Simulation summary

| formula | space group | case | method | average N–Ga bond length (4 bonds of the defect N, 64-site supercell, single k-point) [angstrom] | average Si–Ga bond length (4 bonds of the defect Si, 64-site supercell, single k-point) [angstrom] |
|---|---|---|---|---|---|
| zinc-blende gallium arsenide | F4̄3m, #216 | nitrogen-silicon pair (NAs–SiAs), charge state -1, Cs symmetry | HSE06 at r²SCAN's lattice | 2.077 | 2.396 |